DFT results

Formula, Space group, Case, experiment, Theory, Remark, Surface energy σ [J m⁻²]
Sc4AsS3(100) surface, I4/mmm, 7.8 Å film, -, HSE06 hybrid DFT, doubtful: it includes the strain energy of another functional's geometry, 0.56
Sr2PdAl(11-20) surface, R3m, 17.4 Å film, -, r2SCAN+SOC, doubtful: it includes the strain energy of another functional's geometry, 0.64
HfRuCoAl(110) surface, F-43m, 6.5 Å film, -, MACE-MPA-0 (machine-learned potential), -, 2.04
Ti3Ge2(100) surface, P4/mbm, 13.5 Å film, -, r2SCAN meta-GGA, -, 2.38
Y2FeC2(001) surface, C2/m, 22.5 Å film, -, HSE12s, doubtful: it includes the strain energy of another functional's geometry, 1.95
La2Hf2O5Se2(101) surface, I4/mmm, 12.0 Å film, -, HSE06 hybrid DFT, -, 0.93
CoAuCuSn3(10-10) surface, P-3m1, 7.0 Å film, -, DFT-LDA, doubtful: it includes the strain energy of another functional's geometry, 1.12
CaMgCu2P2, P-3m1, "(11-20) surface, 5.9 Å film", -, DFT-LDA, doubtful: it includes the strain energy of another functional's geometry, 1.31
Au(10-10) surface, -, 11.1 Å film, Au (Fm-3m): mean surface energy = 1.41 J/m² (near melting point), DFT-LDA, doubtful: it includes the strain energy of another functional's geometry, 1.32
Co6PdNi(11-20) surface, P3m1, 6.3 Å film, -, DFT (PBEsol), -, 2.60
NbMoSi(001) surface, Pnma, 12.0 Å film, -, PET-MAD-S 1.6 (machine-learned potential), -, 2.72
RuCo2Ag(11-20) surface, P3m1, 3.9 Å film, -, SevenNet-0 (machine-learned potential), -, 1.87
PdAuNiSn2, P3m1, "(11-20) surface, 8.7 Å film", -, HSE06 hybrid DFT, doubtful: it includes the strain energy of another functional's geometry, 0.89
VFe2Pt2, C2/m, "(001) surface, 8.5 Å film", -, DFT (PBEsol), doubtful, 2.64
VMoAs4(010) surface, Cm, 4.9 Å film, -, HSE12s, doubtful: it includes the strain energy of another functional's geometry, 1.61
Mg3Ga(11-20) surface, P-6m2, 7.9 Å film, -, r2SCAN meta-GGA, -, 0.69
Mg2Rh(010) surface, Cmcm, 13.6 Å film, -, PET-OMAD-S (machine-learned potential), -, 1.22
CoNi4Cu5(100) surface, C2/m, 12.4 Å film, -, r2SCAN meta-GGA, -, 2.14
CoPd3(110) surface, P4/mmm, 5.7 Å film, -, EAM (force field), -, 1.70
CoAg3Cu2, C2/m, "(100) surface, 16.4 Å film", -, HSE12, doubtful: it includes the strain energy of another functional's geometry, 1.07
rock salt AmP(001) surface, -, 14.0 Å film, -, DFT (PBEsol), -, 0.92
Hf5In(10-10) surface, P-62m, 14.1 Å film, -, MACE-MPA-0 (machine-learned potential), -, 1.97
CuP2, P21/c, "(001) surface, 13.7 Å film", -, PBEsol+D3(BJ), doubtful: it includes the strain energy of another functional's geometry, 1.80
HgZnSe2, Pna21, "(100) surface, 3.6 Å film", -, HSE06 hybrid DFT, -, 0.17
AlBN2(11-20) surface, R3m, 4.3 Å film, -, HSE06 hybrid DFT, -, 1.74
Ca2SiO4(001) surface, C2/c, 8.9 Å film, -, r2SCAN+D3(BJ), -, 0.98
LaZrNi2Ge2(11-20) surface, P-3m1, 6.3 Å film, -, rev-vdW-DF2, doubtful: it includes the strain energy of another functional's geometry, 1.78
UBiTe(101) surface, P4/nmm, 7.8 Å film, -, DFT-LDA, doubtful: it includes the strain energy of another functional's geometry, 0.89
InBiO2(10-10) surface, P63/mmc, 11.6 Å film, -, DFT (PBEsol), doubtful, 0.65
Zr4TiIn3, I4/mmm, "(100) surface, 6.5 Å film", -, DFT-LDA, doubtful: it includes the strain energy of another functional's geometry, 1.69
Pd6NiIn5(001) surface, Immm, 6.5 Å film, -, HSE06 hybrid DFT, doubtful: it includes the strain energy of another functional's geometry, 0.85
NiZn13, C2/m, "(100) surface, 10.4 Å film", -, r2SCAN meta-GGA, -, 0.98